{"formula": "O vacancy near the interface of monoclinic-phase ZrO₂(001) on an amorphous SiO₂ layer", "case": "d = 1.9 Å from interface 2 into a-SiO₂, local coordination 2 × Si", "xc": "HISS", "remark": "one site in one model; a metastable level in HSE06; not converged with the cell's size; the same calculation in HSE06 missed its lab check", "Fermi level above the monoclinic ZrO₂ VBM at which charge states +2 and +1 have equal formation energy [eV]": 5.15}